DFT results

HISS run on near-interface C dangling bond with three Si back-bonds at SiO2 on both polar faces of 4H-SiC, in model 3, 0.7 Å into the 4H-SiC from interface 2, the C face, (000-1), of 4H-SiC against SiO2, total charge +1, reaction: C-H → bare C + H in a nearby bond (remark: one path at one site in one model; the bonds that change differ from those named; the products have a lower arrangement; the same calculation in HSE06 missed its lab check) finished: energy of the final state relative to the neutral passivated site alone and a hole at the valence edge of 4H-SiC = 2.24 eV